First-principles data

According to HSEsol, the (010) surface of Hg3Zn2Se2Te3 (Cm) (8.7 Å film) has a theoretical band gap of 1.63 eV.
According to HSE06 hybrid DFT, tetragonal RhCu4Zn5 (#123) has a theoretical band gap of 0.00 eV.
According to HSE06 hybrid DFT, the (010) surface of monoclinic Ag3Al5 (#8) (5.8 Å thick) has a theoretical band gap of 0.00 eV.
At the HSE06 hybrid DFT level, Ba3SrRh2H10 (Pmm2) shows a theoretical band gap of 0.85 eV.
At the r2SCAN+rVV10 level, the (11-20) surface of trigonal Mo2Ru3Ni (#156) (5.4 Å thick) shows a theoretical band gap of 0.00 eV.
According to HSE06 hybrid DFT, CsRb3OBr2 (Immm) has a theoretical band gap of 1.43 eV.
At the HSEsol level, the (100) surface of tetragonal EuFCl (#129) (8.0 Å thick) shows a theoretical band gap of 2.44 eV.
According to HSE06 hybrid DFT, triclinic GaB4As3PSb (#1) has a theoretical band gap of 1.53 eV.
According to DFT-LDA, the (001) surface of RhSb (Pnma) (15.8 Å film) has a theoretical band gap of 0.00 eV.
At the WC level, a (101) film of Ti2Pd (about 12 Å thick, with Bi for the outermost Ti) shows a theoretical band gap of 0.00 eV.
At the DFT-LDA level, tetragonal Y2Ni4GaGe3 (#115) shows a theoretical band gap of 0.00 eV.
According to HSE06 hybrid DFT, a (100)-oriented film of TaNb2W2Mo (thickness ≈ 10 Å, indices referred to the ordered cell, Co substituted for the outermost Mo) has a theoretical band gap of 0.00 eV.
At the DFT (PBEsol) level, the (010) surface of orthorhombic Au2Cu (#62) (8.0 Å thick) shows a theoretical band gap of 0.00 eV.
According to HSE06 hybrid DFT, a (010) film of Ge3O4 (about 12 Å thick, with Se for the outermost O) has a theoretical band gap of 0.00 eV.
According to HSEsol, the (010) surface of monoclinic IrSiTe (#14) (12.5 Å thick) has a theoretical band gap of 0.58 eV.
According to rev-vdW-DF2, monoclinic Sn6AsP2Se6 (#12) has a theoretical band gap of 0.00 eV.
According to PBEsol+DMFT, the (101) surface of Ruddlesden-Popper Sr3Fe2O6 (I4/mmm) (11.2 Å film) (remark: not the ground state) has a theoretical band gap of 2.44 eV.
At the r2SCAN+SOC level, TlInF3 (C2/m) shows a theoretical band gap of 2.39 eV.
According to r2SCAN meta-GGA, the (101) surface of tetragonal Zr4NiP (#124) (6.1 Å thick) has a theoretical band gap of 0.00 eV.
According to HSE03, monoclinic CoNi2Au3Sn6 (#12) has a theoretical band gap of 0.00 eV.
According to HSE06 hybrid DFT, monoclinic BaSr2Fe2Si4O14 (#5) has a theoretical band gap of 3.18 eV.
At the r2SCAN meta-GGA level, monoclinic WPO4F (#15) shows a theoretical band gap of 0.00 eV.
According to HISS, the (110) surface of Ca4Mg (I4/m) (13.6 Å film) has a theoretical band gap of 0.00 eV.
At the MGGAC level, the (100) surface of tetragonal CaZrP (#129) (18.5 Å thick) shows a theoretical band gap of 0.00 eV.